Relaxed structures from a DFT study of interstitial C at the threading edge (a-type) dislocation in AlN (P63mc)

They can include metastable forms and reference structures, such as a clean host or a free molecule. Learned potentials proposed many of the starting structures, and made any amorphous part.

The defect in the dipole's cell (Al340CN340), relaxed in r2SCAN:
681
Lattice="26.4386 0 -0.0002 1.6211 26.9622 -0.0001 0 0 9.9566" pbc="T T T"
Al 16.431 16.706 0.002
Al 18.067 19.358 0.028
Al 15.079 19.535 0.005
Al 16.857 22.147 0.005
Al 19.919 22.056 0.041
Al 18.725 24.695 0
N 8.992 9.059 1.82
N 25.092 16.452 1.839
N 20.897 19.131 1.815
N 23.646 19.22 1.847
N 26.434 19.311 1.838
N 22.173 0.123 1.896
N 18.908 0.168 1.906
N 25.47 0.234 1.892
N 2.365 0.425 1.891
N 15.577 0.375 1.905
N 5.684 0.602 1.895
N 12.257 0.579 1.903
N 8.971 0.675 1.901
N 20.562 2.81 1.895
N 23.789 2.818 1.893
N 0.62 2.925 1.893
N 17.32 2.897 1.901
N 3.941 3.103 1.894
N 14.012 3.085 1.902
N 7.303 3.31 1.9
N 10.655 3.306 1.903
N 19.008 5.52 1.894
N 22.181 5.479 1.89
N 25.363 5.519 1.89
N 2.148 5.642 1.894
N 15.804 5.641 1.901
N 5.446 5.858 1.903
N 12.516 5.863 1.908
N 8.983 6.25 1.932
N 20.664 8.198 1.884
N 23.723 8.19 1.881
N 17.626 8.295 1.887
N 26.774 8.276 1.88
N 3.337 8.457 1.876
N 14.638 8.474 1.884
N 6.218 8.741 1.854
N 11.767 8.754 1.858
N 22.202 10.902 1.875
N 25.182 10.95 1.871
N 19.227 10.978 1.881
N 1.691 11.12 1.871
N 16.287 11.153 1.883
N 4.599 11.36 1.867
N 13.385 11.383 1.875
N 7.494 11.612 1.856
N 10.49 11.62 1.859
N 23.682 13.625 1.862
N 20.741 13.654 1.872
N 17.824 13.837 1.882
N 26.6 13.789 1.863
N 3.073 14.011 1.867
N 14.913 14.049 1.883
N 5.999 14.225 1.867
N 11.986 14.242 1.874
N 8.993 14.304 1.868
N 22.233 16.313 1.859
N 19.344 16.503 1.879
N 1.557 16.669 1.861
N 16.438 16.725 1.891
N 4.492 16.867 1.868
N 13.494 16.897 1.884
N 7.485 16.975 1.873
N 10.499 16.984 1.878
N 18.039 19.384 1.907
N 2.92 19.505 1.864
N 5.933 19.627 1.874
N 15.069 19.55 1.893
N 8.987 19.677 1.881
N 12.043 19.65 1.887
N 24.278 21.66 1.878
N 20.063 21.916 1.884
N 16.86 22.14 1.9
N 27.488 22.055 1.855
N 4.225 22.218 1.876
N 7.392 22.316 1.884
N 10.549 22.337 1.891
N 13.701 22.276 1.897
N 22.152 24.351 1.914
N 25.517 24.476 1.886
N 18.742 24.629 1.909
N 2.433 24.723 1.884
N 15.437 24.839 1.905
N 5.717 24.889 1.888
N 8.962 24.978 1.894
N 12.189 24.962 1.899
C 23.387 20.603 2.421
Al 22.174 1.942 2.472
Al 18.928 1.989 2.477
Al 25.442 2.039 2.47
Al 2.315 2.216 2.472
Al 15.629 2.174 2.481
Al 5.652 2.402 2.474
Al 12.3 2.383 2.48
Al 8.977 2.488 2.477
Al 20.585 4.614 2.476
Al 23.778 4.621 2.474
Al 0.561 4.721 2.474
Al 17.382 4.701 2.479
Al 3.836 4.889 2.478
Al 14.12 4.877 2.483
Al 7.198 5.098 2.499
Al 10.763 5.097 2.502
Al 19.112 7.32 2.482
Al 22.19 7.278 2.478
Al 25.276 7.316 2.477
Al 1.905 7.434 2.479
Al 16.062 7.438 2.485
Al 4.907 7.623 2.482
Al 13.072 7.629 2.487
Al 7.739 7.927 2.489
Al 10.25 7.936 2.493
Al 20.692 9.992 2.48
Al 23.706 9.982 2.476
Al 17.703 10.094 2.483
Al 26.707 10.072 2.474
Al 3.226 10.254 2.473
Al 14.757 10.275 2.481
Al 6.13 10.515 2.472
Al 11.858 10.529 2.476
Al 8.994 10.757 2.472
Al 22.204 12.683 2.475
Al 25.184 12.733 2.47
Al 19.233 12.767 2.482
Al 1.683 12.914 2.468
Al 16.305 12.953 2.482
Al 4.598 13.146 2.47
Al 13.393 13.171 2.48
Al 7.513 13.362 2.476
Al 10.476 13.369 2.479
Al 20.733 15.427 2.481
Al 23.699 15.39 2.469
Al 17.828 15.629 2.488
Al 26.609 15.574 2.459
Al 3.081 15.8 2.467
Al 14.915 15.843 2.486
Al 6.015 15.998 2.473
Al 11.975 16.016 2.483
Al 8.994 16.072 2.478
Al 22.24 18.066 2.457
Al 25.102 18.213 2.454
Al 19.407 18.283 2.501
Al 1.515 18.455 2.461
Al 16.5 18.519 2.498
Al 4.459 18.651 2.468
Al 13.528 18.682 2.486
Al 7.472 18.755 2.474
Al 10.508 18.765 2.479
Al 26.038 21.038 2.457
Al 18.355 21.149 2.517
Al 2.693 21.279 2.454
Al 15.235 21.333 2.489
Al 5.836 21.409 2.466
Al 12.106 21.435 2.48
Al 8.975 21.461 2.473
Al 23.894 23.54 2.453
Al 20.353 23.69 2.508
Al 27.273 23.819 2.456
Al 17.026 23.921 2.491
Al 4.119 23.999 2.463
Al 7.36 24.104 2.47
Al 10.57 24.127 2.476
Al 13.781 24.065 2.482
Al 22.159 26.217 2.475
Al 25.464 26.299 2.462
Al 18.815 26.428 2.485
Al 2.364 26.508 2.466
Al 15.495 26.634 2.481
Al 5.68 26.68 2.469
Al 8.961 26.776 2.473
Al 12.215 26.761 2.477
Al 21.39 20.763 2.655
N 7.708 7.839 4.342
N 10.281 7.842 4.345
N 8.995 10.727 4.329
N 23.703 15.362 4.34
N 26.626 15.543 4.344
N 22.214 18.018 4.306
N 25.082 18.159 4.311
N 1.498 18.443 4.35
N 18.925 2.009 4.389
N 22.175 1.96 4.384
N 25.444 2.063 4.38
N 2.317 2.246 4.382
N 15.626 2.202 4.391
N 5.656 2.43 4.389
N 12.295 2.41 4.394
N 8.977 2.511 4.392
N 20.587 4.624 4.381
N 23.778 4.633 4.378
N 0.558 4.738 4.378
N 17.385 4.714 4.385
N 3.832 4.912 4.383
N 14.124 4.897 4.39
N 7.214 5.132 4.393
N 10.747 5.129 4.396
N 19.118 7.315 4.374
N 22.191 7.276 4.372
N 25.272 7.315 4.369
N 1.891 7.427 4.366
N 16.077 7.427 4.374
N 4.877 7.599 4.361
N 13.104 7.603 4.367
N 20.69 9.979 4.368
N 23.707 9.972 4.364
N 17.698 10.076 4.371
N 26.713 10.057 4.362
N 3.232 10.234 4.361
N 14.753 10.253 4.371
N 6.135 10.487 4.352
N 11.855 10.499 4.357
N 19.22 12.744 4.367
N 22.202 12.666 4.359
N 25.195 12.714 4.354
N 1.701 12.89 4.357
N 16.29 12.928 4.373
N 4.614 13.125 4.357
N 13.379 13.148 4.368
N 7.523 13.341 4.351
N 10.469 13.349 4.354
N 20.718 15.396 4.356
N 17.812 15.603 4.377
N 3.094 15.782 4.356
N 14.903 15.822 4.376
N 6.024 15.983 4.358
N 11.967 16 4.368
N 8.995 16.06 4.361
N 19.392 18.251 4.389
N 16.496 18.503 4.387
N 4.455 18.642 4.361
N 7.47 18.75 4.367
N 13.524 18.672 4.38
N 10.505 18.759 4.372
N 26.008 21.072 4.364
N 18.33 21.168 4.409
N 2.682 21.286 4.369
N 15.228 21.338 4.395
N 5.831 21.416 4.373
N 12.104 21.44 4.384
N 8.973 21.467 4.377
N 23.876 23.542 4.359
N 20.345 23.72 4.412
N 17.026 23.946 4.405
N 27.265 23.851 4.372
N 4.116 24.021 4.376
N 7.359 24.121 4.38
N 10.57 24.142 4.385
N 13.781 24.083 4.393
N 22.154 26.235 4.393
N 25.464 26.325 4.379
N 2.365 26.541 4.378
N 18.81 26.46 4.395
N 5.682 26.707 4.382
N 15.491 26.662 4.395
N 8.962 26.798 4.386
N 12.214 26.784 4.39
N 21.279 20.782 4.476
Al 5.434 5.868 4.938
Al 12.53 5.871 4.942
Al 8.987 6.307 4.861
Al 8.993 9 4.942
Al 22.221 16.282 4.942
Al 23.582 19.075 4.875
Al 24.213 21.723 4.873
Al 25.523 24.516 4.947
Al 22.171 0.148 4.958
Al 18.898 0.198 4.963
Al 25.475 0.266 4.954
Al 15.572 0.405 4.97
Al 2.368 0.457 4.959
Al 5.686 0.626 4.96
Al 12.255 0.602 4.967
Al 8.971 0.695 4.963
Al 20.561 2.828 4.962
Al 23.791 2.839 4.959
Al 17.317 2.92 4.963
Al 0.622 2.952 4.957
Al 3.941 3.13 4.957
Al 14.011 3.11 4.963
Al 7.304 3.337 4.953
Al 10.654 3.332 4.956
Al 19.012 5.529 4.962
Al 22.182 5.488 4.961
Al 25.36 5.53 4.958
Al 2.139 5.654 4.954
Al 15.814 5.651 4.959
Al 20.665 8.194 4.965
Al 23.722 8.187 4.963
Al 17.629 8.286 4.968
Al 26.772 8.27 4.961
Al 3.332 8.442 4.961
Al 14.645 8.457 4.968
Al 6.222 8.707 4.954
Al 11.763 8.718 4.958
Al 22.2 10.889 4.965
Al 25.189 10.935 4.961
Al 19.219 10.962 4.969
Al 1.702 11.1 4.96
Al 16.278 11.133 4.97
Al 4.612 11.337 4.96
Al 13.374 11.359 4.967
Al 7.507 11.583 4.96
Al 10.479 11.59 4.963
Al 20.731 13.631 4.968
Al 23.687 13.602 4.96
Al 17.81 13.813 4.974
Al 26.617 13.761 4.956
Al 3.09 13.99 4.958
Al 14.898 14.027 4.972
Al 6.014 14.205 4.961
Al 11.974 14.221 4.969
Al 8.994 14.287 4.963
Al 25.107 16.404 4.952
Al 19.333 16.479 4.985
Al 1.564 16.649 4.953
Al 16.429 16.705 4.98
Al 4.501 16.851 4.96
Al 13.485 16.88 4.975
Al 7.488 16.964 4.964
Al 10.496 16.973 4.969
Al 26.387 19.294 4.952
Al 18.047 19.376 4.989
Al 2.903 19.494 4.959
Al 15.071 19.54 4.985
Al 5.927 19.622 4.964
Al 12.042 19.645 4.975
Al 8.985 19.674 4.968
Al 16.851 22.149 4.999
Al 27.479 22.07 4.966
Al 4.219 22.229 4.961
Al 7.39 22.325 4.964
Al 10.548 22.344 4.97
Al 13.698 22.283 4.978
Al 22.114 24.387 4.961
Al 18.739 24.659 4.988
Al 2.433 24.753 4.956
Al 5.718 24.91 4.96
Al 15.435 24.862 4.977
Al 8.963 24.995 4.964
Al 12.189 24.979 4.97
Al 20.9 19.119 5.07
Al 20.032 21.917 5.102
N 6.219 8.741 6.832
N 11.766 8.755 6.836
N 8.992 9.059 6.799
N 25.185 10.942 6.848
N 1.693 11.117 6.85
N 4.599 11.36 6.846
N 7.494 11.613 6.834
N 10.489 11.62 6.837
N 20.733 13.632 6.848
N 23.686 13.6 6.836
N 26.604 13.779 6.843
N 3.073 14.013 6.846
N 5.999 14.226 6.845
N 8.992 14.304 6.847
N 22.22 16.229 6.805
N 25.099 16.417 6.831
N 1.552 16.672 6.84
N 4.49 16.869 6.846
N 23.569 19.02 6.759
N 26.384 19.315 6.828
N 2.899 19.505 6.843
N 24.07 21.767 6.812
N 22.171 0.134 6.875
N 18.903 0.185 6.882
N 25.47 0.239 6.869
N 2.363 0.424 6.87
N 15.571 0.387 6.883
N 5.683 0.6 6.874
N 12.256 0.58 6.882
N 8.97 0.675 6.879
N 20.562 2.815 6.873
N 23.79 2.821 6.871
N 0.621 2.926 6.87
N 17.317 2.902 6.879
N 3.94 3.102 6.873
N 14.009 3.089 6.88
N 7.303 3.31 6.878
N 10.654 3.307 6.881
N 19.008 5.521 6.872
N 22.181 5.48 6.868
N 25.364 5.519 6.868
N 2.149 5.641 6.872
N 15.803 5.643 6.879
N 5.446 5.858 6.881
N 12.515 5.864 6.886
N 8.983 6.25 6.91
N 20.663 8.196 6.862
N 23.723 8.188 6.859
N 17.624 8.294 6.865
N 26.775 8.274 6.857
N 3.338 8.456 6.855
N 14.638 8.475 6.862
N 22.201 10.895 6.852
N 19.224 10.972 6.858
N 16.287 11.155 6.862
N 13.385 11.383 6.854
N 17.825 13.841 6.864
N 14.913 14.051 6.861
N 11.986 14.242 6.853
N 19.354 16.517 6.872
N 16.439 16.728 6.869
N 13.494 16.897 6.863
N 7.484 16.976 6.851
N 10.499 16.984 6.856
N 20.985 19.162 6.947
N 18.053 19.391 6.876
N 15.073 19.549 6.874
N 5.925 19.627 6.853
N 12.043 19.65 6.866
N 8.984 19.677 6.86
N 27.427 22.045 6.863
N 16.855 22.137 6.901
N 4.206 22.214 6.861
N 7.386 22.314 6.864
N 10.546 22.336 6.87
N 13.699 22.276 6.879
N 22.135 24.392 6.889
N 25.508 24.498 6.865
N 2.425 24.719 6.864
N 18.73 24.665 6.898
N 15.436 24.842 6.886
N 5.714 24.886 6.867
N 8.961 24.977 6.872
N 12.189 24.962 6.878
N 20.002 21.975 6.95
Al 22.173 1.949 7.45
Al 25.443 2.042 7.448
Al 6.13 10.515 7.45
Al 25.189 12.722 7.447
Al 1.687 12.91 7.447
Al 4.599 13.147 7.449
Al 23.7 15.358 7.439
Al 26.615 15.564 7.441
Al 3.078 15.805 7.444
Al 22.237 17.935 7.435
Al 25.045 18.194 7.412
Al 1.48 18.465 7.436
Al 4.445 18.653 7.446
Al 22.555 20.524 7.36
Al 25.867 21.054 7.396
Al 2.655 21.276 7.436
Al 5.825 21.408 7.445
Al 23.854 23.567 7.411
Al 27.25 23.822 7.435
Al 4.111 23.997 7.442
Al 7.357 24.103 7.449
Al 22.149 26.233 7.445
Al 25.461 26.31 7.44
Al 2.36 26.506 7.445
Al 5.678 26.678 7.448
Al 18.927 1.998 7.454
Al 2.315 2.215 7.45
Al 15.626 2.181 7.458
Al 5.651 2.402 7.453
Al 12.299 2.384 7.458
Al 8.977 2.488 7.455
Al 20.585 4.617 7.454
Al 23.779 4.623 7.452
Al 0.561 4.721 7.453
Al 17.38 4.704 7.458
Al 3.836 4.889 7.456
Al 14.118 4.879 7.461
Al 7.198 5.098 7.478
Al 10.762 5.098 7.48
Al 19.111 7.32 7.46
Al 22.19 7.277 7.456
Al 25.277 7.316 7.455
Al 1.906 7.433 7.457
Al 16.061 7.439 7.463
Al 4.908 7.622 7.46
Al 13.071 7.63 7.465
Al 7.739 7.927 7.468
Al 10.25 7.936 7.471
Al 20.691 9.988 7.457
Al 23.706 9.979 7.453
Al 17.701 10.092 7.461
Al 26.709 10.068 7.452
Al 3.227 10.253 7.452
Al 14.757 10.276 7.46
Al 11.858 10.53 7.455
Al 8.993 10.757 7.451
Al 22.202 12.673 7.451
Al 19.227 12.758 7.459
Al 16.305 12.956 7.461
Al 13.393 13.172 7.458
Al 7.513 13.362 7.454
Al 10.476 13.37 7.457
Al 20.722 15.398 7.455
Al 17.832 15.641 7.465
Al 14.917 15.845 7.463
Al 6.013 15.999 7.451
Al 11.975 16.016 7.46
Al 8.993 16.073 7.456
Al 19.445 18.328 7.473
Al 16.519 18.526 7.468
Al 13.532 18.682 7.463
Al 7.467 18.756 7.452
Al 10.507 18.765 7.458
Al 18.421 21.167 7.453
Al 15.24 21.333 7.463
Al 12.106 21.435 7.458
Al 8.972 21.461 7.452
Al 20.346 23.678 7.454
Al 17.038 23.922 7.458
Al 10.57 24.126 7.454
Al 13.783 24.065 7.459
Al 18.811 26.445 7.455
Al 15.495 26.636 7.458
Al 8.96 26.775 7.452
Al 12.215 26.761 7.455
N 25.273 7.314 9.347
N 1.892 7.426 9.345
N 4.877 7.599 9.339
N 13.104 7.603 9.345
N 7.707 7.839 9.32
N 10.281 7.842 9.323
N 20.689 9.977 9.346
N 23.708 9.969 9.342
N 17.696 10.075 9.35
N 26.715 10.054 9.34
N 3.232 10.234 9.34
N 14.753 10.254 9.349
N 6.135 10.488 9.33
N 11.855 10.5 9.335
N 8.995 10.727 9.307
N 19.215 12.737 9.346
N 22.202 12.657 9.338
N 25.201 12.705 9.333
N 1.7 12.892 9.336
N 4.613 13.126 9.336
N 13.379 13.149 9.346
N 7.522 13.342 9.329
N 10.469 13.349 9.332
N 23.71 15.333 9.319
N 20.713 15.371 9.338
N 26.623 15.548 9.327
N 3.09 15.786 9.334
N 6.022 15.984 9.336
N 11.968 16 9.346
N 8.994 16.061 9.34
N 22.251 17.893 9.309
N 25.044 18.178 9.298
N 1.478 18.449 9.324
N 4.445 18.643 9.338
N 7.468 18.75 9.345
N 22.62 20.62 9.304
N 25.861 21.068 9.321
N 2.646 21.282 9.345
N 27.248 23.849 9.349
N 18.925 2.016 9.368
N 22.175 1.966 9.363
N 25.446 2.066 9.359
N 2.317 2.245 9.36
N 15.625 2.206 9.37
N 5.656 2.429 9.367
N 12.295 2.409 9.373
N 8.977 2.511 9.37
N 20.587 4.627 9.36
N 23.779 4.635 9.357
N 0.559 4.739 9.357
N 17.384 4.716 9.364
N 3.832 4.911 9.362
N 14.123 4.898 9.368
N 7.214 5.131 9.371
N 10.747 5.129 9.374
N 19.117 7.316 9.352
N 22.191 7.276 9.35
N 16.076 7.427 9.352
N 16.291 12.932 9.351
N 17.819 15.614 9.354
N 14.906 15.824 9.354
N 19.426 18.284 9.354
N 16.517 18.507 9.366
N 13.531 18.671 9.358
N 10.507 18.759 9.351
N 18.405 21.148 9.394
N 15.247 21.332 9.374
N 5.821 21.415 9.35
N 12.11 21.439 9.363
N 8.972 21.467 9.356
N 23.867 23.594 9.367
N 20.371 23.741 9.395
N 17.041 23.941 9.381
N 4.109 24.018 9.354
N 7.357 24.12 9.358
N 10.571 24.141 9.363
N 13.785 24.08 9.371
N 22.15 26.253 9.374
N 25.466 26.337 9.359
N 2.362 26.538 9.356
N 18.813 26.476 9.374
N 5.681 26.705 9.36
N 15.494 26.661 9.373
N 8.962 26.797 9.364
N 12.215 26.782 9.369
Al 8.987 6.306 9.84
Al 18.901 0.21 9.944
Al 22.174 0.157 9.934
Al 25.476 0.269 9.933
Al 15.569 0.412 9.949
Al 2.366 0.455 9.936
Al 5.685 0.625 9.938
Al 12.255 0.602 9.945
Al 8.971 0.694 9.941
Al 20.562 2.832 9.941
Al 23.792 2.841 9.937
Al 17.316 2.924 9.942
Al 0.623 2.953 9.936
Al 3.94 3.13 9.935
Al 14.01 3.112 9.942
Al 7.303 3.337 9.932
Al 10.654 3.331 9.934
Al 19.012 5.529 9.941
Al 22.182 5.489 9.939
Al 25.361 5.53 9.936
Al 2.14 5.654 9.932
Al 15.813 5.652 9.938
Al 5.434 5.867 9.917
Al 12.53 5.871 9.921
Al 20.664 8.192 9.944
Al 23.723 8.186 9.941
Al 17.628 8.286 9.946
Al 26.773 8.269 9.94
Al 3.332 8.443 9.94
Al 14.645 8.458 9.946
Al 6.222 8.707 9.932
Al 11.762 8.718 9.936
Al 8.993 9.001 9.92
Al 22.201 10.884 9.944
Al 25.191 10.93 9.941
Al 19.217 10.957 9.949
Al 1.702 11.101 9.938
Al 16.278 11.135 9.948
Al 4.612 11.338 9.938
Al 13.374 11.359 9.946
Al 7.507 11.584 9.938
Al 10.479 11.591 9.941
Al 20.726 13.613 9.949
Al 23.693 13.584 9.941
Al 17.812 13.818 9.95
Al 26.616 13.763 9.933
Al 3.089 13.992 9.935
Al 6.013 14.206 9.939
Al 11.973 14.221 9.947
Al 8.993 14.288 9.942
Al 25.097 16.408 9.915
Al 1.56 16.654 9.93
Al 4.499 16.852 9.938
Al 7.487 16.964 9.942
Al 10.497 16.973 9.947
Al 23.538 19.044 9.885
Al 21 19.057 9.919
Al 26.362 19.302 9.913
Al 2.889 19.493 9.935
Al 5.922 19.622 9.941
Al 8.984 19.673 9.946
Al 24.086 21.769 9.866
Al 27.419 22.057 9.908
Al 4.202 22.225 9.933
Al 7.386 22.323 9.941
Al 10.549 22.343 9.947
Al 22.142 24.422 9.944
Al 25.519 24.528 9.923
Al 2.426 24.746 9.933
Al 5.715 24.908 9.938
Al 8.963 24.993 9.942
Al 12.19 24.977 9.947
Al 14.899 14.028 9.95
Al 22.224 16.207 9.955
Al 19.347 16.483 9.952
Al 13.486 16.879 9.954
Al 12.045 19.643 9.953
Al 13.705 22.281 9.955
Al 15.437 24.86 9.953
